Calculated properties

According to r2SCAN+rVV10, the reaction Si-C + HCl → Si-Cl + H-C of one molecule with one Si-C bond in amorphous SiC:H dielectric whose H atomic fraction is 42% (represented by Si₄₀C₄₄H₆₀) (at one 1.88 Å bond picked for a low transition state, with the attacked Si bonded to 3 C and 1 Si, and the leaving C to 2 H and 2 Si at angles of 111°, 111° and 112° to the bond, with the molecule beside it, before it reacts) (remark: the glass is a bond-switching model) has a Si–C distance for the scissile bond (attacked to departing atom) of 1.88 Å, a Si(attacked)–Cl(molecule) distance of 4.03 Å, a d(Cl_molecule–H_transferred) of 1.31 Å and a separation between the departing carbon and the hydrogen being transferred of 3.50 Å.